Simulation summary

Formula, System, Theory, Remark, Quadrupole coupling C_Q of ⁷¹Ga [MHz], Field-gradient asymmetry η
a-InGaZnO4 (cooling rate 270 K/ps), "Ga atom (bonded to 4 O; 2.78 Å from the defect) at an O vacancy (charge 0; the missing O was bonded to 3 In and 1 Ga; nearest metals In at 1.5 Å, In at 2.1 Å, In at 2.4 Å, Ga at 2.8 Å and In at 3.7 Å)", r2SCAN, such values missed their lab check; a learned potential made the glass, 25.6, 0.72